Computed values

Calculations on InAs (F-43m) with Sn on 6.25% of the As sites (1.1×10²¹ cm⁻³) (periodic array of neutral dopants, at the undoped r2SCAN+rVV10 lattice, no spin-orbit coupling) with TASK on r²SCAN geometries (remark: the same calculation in HSE06 missed its lab check) yield a Burstein–Moss shift of the undoped host at the same hole concentration in the rigid-band approximation of 0.574 eV, a m_opt (pristine host, rigid-band model, equal hole density) of 0.484 m0 and an unscreened plasma energy of the undoped host in the rigid-band approximation at the same hole concentration of 1.78 eV.